Calculations on hydroxylated cubic bixbyite Y2O3(111) (initial bridging OH density 3.1 nm⁻²) at an adsorbed HCl coverage of 2.1 nm⁻² (surface area of 1.94 nm² per cell) with r2SCAN+rVV10 (remark: a rebuilt layer, which a real surface needn't reach; from a provisional projection) yield a baseline mean ICOHP per surviving O–Y back bond, prior to modification, surface O that goes on to bond 1 added H of -4.30 eV and a back-bond strength as mean ICOHP after modification, intact O–Y bonds of surface O bonded to 1 added H of -2.56 eV.